Computed values

Crystal & Symmetry & System & Functional & Computed energy gap [eV] \\
\hline
La4O & Pm-3m & -1.6% biaxial strain in the (110) plane & HSE & 0.00 \\
MoCu & P4/mmm & on the lattice of MoIr & LDA & 0.00 \\
NbTi & Cmmm & - & HSE & 0.00 \\
ZrTiSe4 & C2/m & - & HISS & 0.78 \\
MgSn3O4 & I4mm & - & revM11 & 6.58 \\
Ag2WS4 & I-42m & - & r²SCAN+rVV10 & 1.46 \\
Heusler ZrRu2Sn & - & +1% biaxial strain in the (001) plane, other dimensions held & MS2 & 0.16 \\
KNaNb2O6 & R3m & - & LDA (VWN) & 2.30 \\
CaSnTe2 & P4/mmm & - & HSE & 0.65 \\
Cs2PdSe2 & Immm & on the lattice of Cs2PdS2 & HSE & 1.89 \\
ZnSc2SnN4 & I-4 & - & mBJ & 3.28 \\
BaPd2Si & R-3m & - & GGA-PBEsol & 0.00 \\